With r2SCAN+rVV10//rev-vdW-DF2, we obtain for CHCHCH on Al-terminated θ-CuAl₂(001) (remark: the same calculation in rev-vdW-DF2 missed its lab check) a formation energy (against CH4(g) and H2(g)) of 3.33 eV. With r2SCAN+rVV10, we obtain for the clean NiAl(110) surface after uptake of 1.1 S atoms/nm² (periodic surface cell, 0.92 nm² in area) a mean Bader charge (added S bonded to 2 Al and 2 Ni) of -1.16 e, a mean S-Ni bond length (added S bonded to 2 Al and 2 Ni) of 2.241 Å and a mean S-Al bond length (added S bonded to 2 Al and 2 Ni) of 2.427 Å. With r²SCAN, we obtain for the nearest metal to an H on metal at an O vacancy holding two H (charge 0) in amorphous In-Ga-Zn oxide (In:Ga:Zn = 1:4:1) (remark: such values missed their lab check; a learned potential made the glass) a size of the quadrupole coupling C_Q of ⁷¹Ga (mean over 4 sites where that is Ga) of 22.7 MHz, a size of the quadrupole coupling C_Q of ⁷¹Ga (lowest of 4 sites where that is Ga) of 18.2 MHz, a size of the quadrupole coupling C_Q of ⁷¹Ga (highest of 4 sites where that is Ga) of 28.6 MHz and a scatter (1σ) of the size of the quadrupole coupling C_Q of ⁷¹Ga (over 4 sites where that is Ga) of 4.7 MHz. Calculations on the gas-phase reaction SiH3(NHtBu) → SiH3 + NHtBu with a collision-limit estimate on r2SCAN-D4//PBE0-D3(BJ) (remark: not checked against measurements) yield a log10 of an upper bound on the high-pressure rate constant in s⁻¹ (200 °C) of -22.0, a log10 of an upper bound on the high-pressure rate constant in s⁻¹ (300 °C) of -14.8 and a log10 of an upper bound on the high-pressure rate constant in s⁻¹ (400 °C) of -9.8. Calculations on a surface O atom (bonded to H and Si, and to Hf of the adsorbate; 0.1 Å below the adsorbate-free surface's top heavy atom) beside the adsorbed product of the step La-O-H* + HfCl4 → La-O-HfCl3* + HCl (earlier: LaCp3 binds at O-H and loses Cp as CpH, then H2O replaces the grafted group's Cp with OH, releasing CpH (twice)) on α-cristobalite SiO2(101) with 4.9 single silanols per nm² (coverage 0.61 per nm²) with HSE06 ΔSCF on r2SCAN+rVV10 geometries (remark: its lab check passed, but had no case like this; the product may have lower forms) yield a core-level O 1s binding energy (from the vacuum level of the adsorbate-free surface, calibrated to one measured line) of 539.44 eV and a core-level O 1s binding-energy shift (relative to the substrate's own line) of 1.49 eV. Calculations on gaseous RuI⁻ (quintet, anion of: ruthenium monoiodide) with ωB97X-D3(BJ) yield a zero-point energy of 0.010 eV and a harmonic wavenumber of 162 cm-1. Calculations on the ZrO + Br channel of gas-phase ZrOBr dissociation with r2SCAN-D4//ωB97X-D3(BJ) (remark: not checked against measurements; a ground state's spin is unsure) yield a bond dissociation energy at 0 K of 4.33 eV. With GGA-PBEsol, we obtain for Lu-doped tetragonal (P42/nmc) ZrO₂ with Lu on 18.8% of cation sites and compensating vacancies on 4.69% of O sites (zero stress, one Zr₂₆Lu₆O₆₁ special quasirandom structure (SQS)) (remark: the same calculation in r2SCAN+rVV10 missed its lab check; nearer to cubic than to tetragonal) a mean static permittivity (at fixed strain) of 37.5, a lowest principal static permittivity (at fixed strain) of 29.6, a middle principal static permittivity (at fixed strain) of 38.4 and a highest principal static permittivity (at fixed strain) of 44.3. Calculations on an isolated pair of neutral Kr and Pb atoms (lowest electronic state found, spin-unrestricted) with scalar-relativistic r2SCAN yield a net number of unpaired spins (1.4 Å apart) of 2, a net number of unpaired spins (1.5 Å apart) of 2, a net number of unpaired spins (1.6 Å apart) of 2, a net number of unpaired spins (1.8 Å apart) of 2, a net number of unpaired spins (2 Å apart) of 2 and a net number of unpaired spins (2.2 Å apart) of 2. Calculations on the gas-phase reaction [Ga(NEt2)]2 → 2 Ga(NEt2) with a collision-limit estimate on PBE0-D3(BJ) (remark: not checked against measurements) yield a log10 of an upper bound on the high-pressure rate constant in s⁻¹ (200 °C) of 10.4, a log10 of an upper bound on the high-pressure rate constant in s⁻¹ (300 °C) of 11.9 and a log10 of an upper bound on the high-pressure rate constant in s⁻¹ (400 °C) of 13.0. Calculations on interstitial H in amorphous Ga2O3 (mean over samples, Fermi level at the conduction band minimum, against ½H2) with HSE (remark: a learned potential made the glass; not checked against measurements) yield a formation energy at the most stable site (charge +1) of -0.19 eV and a formation energy at the most stable site (charge -1, counting only the hydride at -1) of 0.12 eV. Calculations on polar orthorhombic (Pca21) HfO2 with uncompensated vacancies on 3.12% of the O sites ((111) film at -2% biaxial strain, Hf32O62 cell, uniform polarization reversal with the polar and spacer layers swapping roles) with LDA (remark: not checked against measurements) yield a switching barrier of 67.0 meV per formula unit, an energy of the reversed state relative to the start, with the dopants left in place of 9.9 meV per formula unit and a spontaneous polarization (half the charge switched along c) of 62.0 μC/cm².